Simulation summary

orthorhombic BaTiO3 / r2SCAN / Frohlich coupling (hole) 3.6 / Frohlich coupling (electron) 2.5
HgCd3Se4 in P-43m / r2SCAN / Frohlich coupling (hole) 1.2 / Frohlich coupling (electron) 0.38
orthorhombic cesium samarium copper selenide (CsSm2CuSe4) in #63 / r2SCAN / Frohlich coupling (hole) 1.7 / Frohlich coupling (electron) 1.7
CaZnP in C2/m / r2SCAN / Frohlich coupling (hole) 0.88 / Frohlich coupling (electron) 0.67
cinnabar (HgS) in #154 / r2SCAN / Frohlich coupling (hole) 2.4 / Frohlich coupling (electron) 1.6
monoclinic GaAlO3 in #12 / r2SCAN / Frohlich coupling (hole) 5.0 / Frohlich coupling (electron) 1.5
cubic ordered GaSb0.125As0.875 in #216 / r2SCAN / Frohlich coupling (hole) 0.12 / Frohlich coupling (electron) 0.044
CrVO4-type InVO4 / r2SCAN / Frohlich coupling (hole) 2.8 / Frohlich coupling (electron) 4.2
triclinic ordered Hf0.875Zr0.125O2 in #1 / r2SCAN / Frohlich coupling (hole) 3.3 / Frohlich coupling (electron) 3.6
LaRhO3 in Pnma / r2SCAN / Frohlich coupling (hole) 1.4 / Frohlich coupling (electron) 1.8
Ruddlesden-Popper Sr2TiO4 in #139 / r2SCAN / Frohlich coupling (hole) 3.6 / Frohlich coupling (electron) 2.6
YTaO4 in P21/c / r2SCAN / Frohlich coupling (hole) 4.5 / Frohlich coupling (electron) 3.6
rhombohedral magnesium hafnium oxide (MgHfO3) in #161 / r2SCAN / Frohlich coupling (hole) 5.0 / Frohlich coupling (electron) 2.3
zinc-blende ZnSe in #216 / r2SCAN / Frohlich coupling (hole) 0.86 / Frohlich coupling (electron) 0.38
RbBC4N4 in I41/a / r2SCAN (remark: The slope is steeper than 3 meV/K, far beyond any that we have tested, so it's doubtful) / Frohlich coupling (hole) 15 / Frohlich coupling (electron) 17
monoclinic indium selenide (In2Se5) in #9 / r2SCAN / Frohlich coupling (hole) 2.4 / Frohlich coupling (electron) 0.92
tetragonal MgGa2SiN4 in #121 / r2SCAN / Frohlich coupling (hole) 1.3 / Frohlich coupling (electron) 0.62
Al2SbAs in I-42d / r2SCAN / Frohlich coupling (hole) 0.21 / Frohlich coupling (electron) 0.17
orthorhombic Cd2SiAs4 in #62 / r2SCAN / Frohlich coupling (hole) 0.38 / Frohlich coupling (electron) 0.32
BN in F-43m / r2SCAN / Frohlich coupling (hole) 0.64 / Frohlich coupling (electron) 0.47
tetragonal ordered Mg0.75Zn0.25O in #123 / r2SCAN / Frohlich coupling (hole) 3.1 / Frohlich coupling (electron) 1.6
orthorhombic ordered Mg0.25Cd0.75Te in #38 / r2SCAN / Frohlich coupling (hole) 0.82 / Frohlich coupling (electron) 0.38
orthorhombic calcium cadmium arsenide (Ca2CdAs2) in #36 / r2SCAN / Frohlich coupling (hole) 0.75 / Frohlich coupling (electron) 0.46
triclinic lutetium hafnium oxide (Lu4Hf3O12) in #2 / r2SCAN / Frohlich coupling (hole) 6.1 / Frohlich coupling (electron) 3.1
orthorhombic ordered Ga0.2Al0.8Sb in #44 / r2SCAN / Frohlich coupling (hole) 0.11 / Frohlich coupling (electron) 0.079
tetragonal strontium palladium fluoride (SrPdF4) in #140 / r2SCAN (remark: By 300 K the gap moves by over half of itself, which is too much for a theory of second order) / Frohlich coupling (hole) 9.7 / Frohlich coupling (electron) 5.8
karrooite (MgTi2O5) / r2SCAN / Frohlich coupling (hole) 2.7 / Frohlich coupling (electron) 3.4
tetragonal Pr2Be2GeO7 in #113 / r2SCAN / Frohlich coupling (hole) 5.5 / Frohlich coupling (electron) 2.0
orthorhombic SrSi2O5 in #64 / r2SCAN / Frohlich coupling (hole) 6.7 / Frohlich coupling (electron) 2.3
hexagonal GaTe / r2SCAN / Frohlich coupling (hole) 0.27 / Frohlich coupling (electron) 0.22
YBi(PO4)2 in I-4m2 / r2SCAN / Frohlich coupling (hole) 3.5 / Frohlich coupling (electron) 3.5
tetragonal lanthanum vanadium oxide (LaVO4) in #125 / r2SCAN / Frohlich coupling (hole) 4.6 / Frohlich coupling (electron) 2.8